We ran r2SCAN on Zr5SnSi2 (space group I4/mcm) and found that its elastic constant (C11) is 251 GPa, its elastic constant (C12) is 62.2 GPa, its elastic constant (C13) is 81.9 GPa, its elastic constant (C33) is 165 GPa, its elastic constant (C44) is 68.1 GPa and its elastic constant (C66) is 78.8 GPa.
We ran r2SCAN+rVV10 on CsLa2CuTeS3 (space group Cmcm, No. 63) and found that its quadrupole coupling size (La) is 19.9 MHz, its highest NQR line (La) is 4.03 MHz, its field gradient Vzz (Cu) is -1.16 ×10²¹ V/m², its field gradient's asymmetry (Cu) is 0.91, its quadrupole coupling size (Cu) is 6.20 MHz and its highest NQR line (Cu) is 3.50 MHz.
When ScMn5Al7 (space group Imm2, No. 44) is calculated with r2SCAN, the largest spin moment within a sphere is 3.35 μB.
We ran r2SCAN on AlCr5S8 (space group F-43m) and found that its net magnetic moment is 1.21 μB per atom.
When Cs2Fe(SO4)2·6H2O (space group P21/c, No. 14) is calculated with r2SCAN+U shifted to the HSE06 gap, the refractive index at 589 nm (at 31° from a) is 1.54, the refractive index at 589 nm (along b) is 1.55 and the refractive index at 589 nm (at 15° from c) is 1.55. Experiment gives it a refractive index of 1.5035 (at 589 nm, middle principal value, 298 K).
We ran r2SCAN on PuB2C (space group R-3m, No. 166) and found that its permittivity at 633 nm (ε1) is 5.5 and its permittivity at 633 nm (ε2) is 14.
When Sc4CoCu2Zn (space group R-3m, No. 166) is calculated with r2SCAN, the interband ε2 (0.5 eV) is 99, the interband ε2 (0.75 eV) is 40, the interband ε2 (1 eV) is 22, the interband ε2 (1.25 eV) is 10, the interband ε2 (1.5 eV) is 9.6 and the interband ε2 (2 eV) is 11.
We ran r2SCAN+rVV10 on EuAcS2 (space group P4/mmm, No. 123) and found that its field gradient Vzz (Eu) is 1.28 ×10²¹ V/m², its field gradient's asymmetry (Eu) is 0.06, its quadrupole coupling size (Eu) is 28.1 MHz, its highest NQR line (Eu) is 8.41 MHz, its field gradient Vzz (Ac) is -2.07 ×10²¹ V/m² and its field gradient's asymmetry (Ac) is 0.02.
We ran r2SCAN on SrPtSi2 (space group Cmcm) and found that its states at Fermi level with spin-orbit coupling is 0.39 per eV per atom.
When HfTi2SnC (space group P4/mmm, No. 123) is calculated with r2SCAN, the sizes of spin moments (with spin-orbit coupling, Ti) is 0.38 μB.
When NaGaP2Se6 (space group P-31c, No. 163) is calculated with r2SCAN+rVV10, the mean Bader charge (Na) is 0.84 e, the mean Bader charge (Ga) is 1.09 e, the mean Bader charge (P) is 0.38 e and the mean Bader charge (Se) is -0.45 e.
When Pd2ZrAl (space group P63/mmc, No. 194) is calculated with r2SCAN, the shear modulus is 50.9 GPa, the Young's modulus is 138 GPa, the Poisson ratio is 0.35, the density is 8.05 g/cm³, the hydrostatic bulk modulus is 159 GPa and the universal anisotropy index is 0.18.